{"formula": "Pd4La2Sb3As", "sg": "#115", "case": "neutral Pd-on-Sb antisite defect (Pd_Sb) (5-fold site), relative to the pure elements, supercell of 30 atoms", "xc": "MACE-MPA-0 (machine-learned potential)", "defect formation enthalpy ΔH_f [eV]": 1.82}
{"formula": "SnSrK2Br6", "sg": "#146", "case": "neutral Br monovacancy (V_Br) (site 2 of 2), relative to the pure elements, supercell of 30 atoms", "xc": "hybrid DFT (HSE06)", "defect formation enthalpy ΔH_f [eV]": 3.36}
{"formula": "PtHf2S4Se2", "sg": "#156", "case": "neutral S monovacancy (V_S) (site 4 of 4), relative to the pure elements, supercell of 36 atoms", "xc": "LAK", "remark": "doubtful: it includes the strain energy of another functional's geometry", "defect formation enthalpy ΔH_f [eV]": 4.45}
{"formula": "AlNi4La2P3", "sg": "#115", "case": "neutral La monovacancy (V_La), relative to the pure elements, supercell of 30 atoms", "xc": "mBEEF", "remark": "doubtful: it includes the strain energy of another functional's geometry", "defect formation enthalpy ΔH_f [eV]": 4.56}
{"formula": "HgZnS2", "sg": "Pm", "case": "neutral S vacancy (site 5 of 6), 24-atom cell, from the pure elements", "xc": "DFT (r2SCAN)", "defect formation enthalpy ΔH_f [eV]": 1.33}
{"formula": "K3Nb2BiO9", "sg": "P-3m1", "case": "neutral K vacancy (site 2 of 2), 30-atom cell, from the pure elements", "xc": "hybrid DFT (HSE06)", "remark": "doubtful: it includes the strain energy of another functional's geometry", "defect formation enthalpy ΔH_f [eV]": 5.27}
{"formula": "Au7Ni", "sg": "#225", "case": "neutral interstitial Au (Au_i), 32-atom simulation cell, Ni-rich chemical potentials", "xc": "hybrid DFT (HSE06)", "remark": "doubtful: it includes the strain energy of another functional's geometry", "defect formation enthalpy ΔH_f [eV]": 2.33}
{"formula": "MnIn2SnO6", "sg": "R-3", "case": "neutral F interstitial, 30-atom cell, from the pure elements", "xc": "DFT (PBEsol)", "remark": "not the ground state; doubtful: the cells may differ in a second way, such as a distortion that only some of them made, so their differences needn't come from the stated change", "defect formation enthalpy ΔH_f [eV]": -3.11}